{"formula": "intermetallic MnFe₆Ga (101̄1)", "sg": "P6̄m2, no. 187", "case": "half a plane of Fe termination above MnFe", "xc": "DFT (r2SCAN)", "work function [eV]": 4.2}
{"formula": "TiTa₃B₄ (titanium tantalum boride)", "sg": "Pmm2, no. 25", "case": "(001) surface plane, Ta termination above B, B, Ta and Ta", "xc": "DFT (r2SCAN)", "work function [eV]": 4.3}